First-principles data

formula	space group	system	theory	remark	result	experiment
In₂Fe₂CSe	P4mm, tetragonal	chlorine-on-selenium substitution, 1 in 4	GGA-PBEsol	-	lattice constant a 3.571 Å; lattice constant c 8.124 Å; mean distance from the doped site to its 4 nearest neighbours 2.226 Å; change in volume per atom -0.254 %	-
Pt₃PdGe₂Si₂	Pm, monoclinic	arsenic-on-silicon substitution (next to 1 Pd and 5 Pt), 12.5% As	GGA-PBEsol	-	lattice constant a 5.669 Å; lattice constant b 3.637 Å; lattice constant c 6.075 Å; mean distance from the doped site to its 6 nearest neighbours 2.600 Å; change in volume per atom 0.959 %	-
Ga₂SeS	P3m1, trigonal	germanium-on-gallium substitution (site 4 of 4), 1 in 16	PBE+D3(BJ)	-	lattice constant a 3.714 Å; lattice constant c 15.59 Å; mean distance from the doped site to its 4 nearest neighbours 2.470 Å; change in volume per atom 0.617 %	-
NbWS₂Te₂	P3m1, trigonal	-	PBE+D3(BJ)	-	lattice constant a 3.391 Å; lattice constant c 12.75 Å	-
HfZr₃N₄	P6̄m2, hexagonal	boron-on-nitrogen substitution (next to 3 Hf and 3 Zr), 1 in 16	r²SCAN	-	lattice constant a 3.190 Å; lattice constant c 10.97 Å; mean distance from the doped site to its 6 nearest neighbours 2.309 Å; change in volume per atom 1.237 %	-
Nb₈N₅	Cmmm, orthorhombic	tungsten-on-niobium substitution (4-fold site), 1 in 16	GGA-PBE	-	lattice constant a 6.129 Å; lattice constant b 8.764 Å; lattice constant c 6.133 Å; mean distance from the doped site to its 4 nearest neighbours 2.138 Å; change in volume per atom -0.656 %	-
GeSi₂	P3m1, trigonal	-	GGA-PBEsol	-	lattice constant a 3.903 Å; lattice constant c 9.547 Å; density 3.397 g/cm³; mean distance to the nearest neighbour 2.378 Å; shortest distance between two atoms other than H 2.352 Å	-
LaCuOTe	P4/nmm	As substituting for Te, 1 in 8	r²SCAN	-	lattice constant a 4.161 Å; lattice constant c 9.319 Å; mean distance from the doped site to its 4 nearest neighbours 2.421 Å; change in volume per atom -1.331 %	-
RuCuAl₂	P4/mmm, tetragonal	-	r²SCAN	-	lattice constant a 4.153 Å; lattice constant c 3.021 Å	-
CdZnSe2	P-4m2	-	GGA-PBEsol	-	lattice constant a 4.119 Å; lattice constant c 5.905 Å	-
GaAl₅N₃As₃	P3m1, trigonal	mercury-on-aluminum substitution (site 5 of 5), 20% Hg	r²SCAN	-	lattice constant a 3.596 Å; lattice constant c 18.18 Å; mean distance from the doped site to its 3 nearest neighbours 2.239 Å; change in volume per atom 6.410 %	-
Fe₃MnPtNi	P4mm, tetragonal	-	GGA-PBEsol	doubtful	lattice constant a 2.559 Å; lattice constant c 10.63 Å; density 11.36 g/cm³; mean distance to the nearest neighbour 2.486 Å; shortest distance between two atoms 2.461 Å	-
SnGeBi4Se8	Cm	-	PBE+D3(BJ)	-	lattice constant a 26.16 Å; lattice constant b 4.113 Å; lattice constant c 7.127 Å; density 7.214 g/cm³; mean distance to the nearest neighbour 2.832 Å; β of the conventional cell 95.21 °	-
Mo2SSeTe2	P3m1	Sb substituting for Te (site 1 of 2), 1 in 8	PBE+D3(BJ)	-	lattice constant a 3.363 Å; lattice constant c 12.81 Å; mean distance from the doped site to its 3 nearest neighbours 2.779 Å; change in volume per atom -0.577 %	-
Nb₃B₂	P4/mbm, tetragonal	-	GGA-PBE	-	lattice constant a 6.212 Å; lattice constant c 3.297 Å; density 7.840 g/cm³; mean distance to the nearest neighbour 2.231 Å; mean distance from Nb to its 6 nearest neighbours 2.527 Å	a = 6.185, c = 3.28 Å (tetragonal), density 7.95 g/cm³ (tetragonal, theoretical density)
Cd₄STe₂Se	Pmm2, orthorhombic	silver-on-cadmium substitution (next to 2 Se and 2 Te), 12.5% Ag	DFT-LDA	-	lattice constant a 4.319 Å; lattice constant b 8.441 Å; lattice constant c 6.300 Å; mean distance from the doped site to its 4 nearest neighbours 2.622 Å; change in volume per atom -1.760 %	-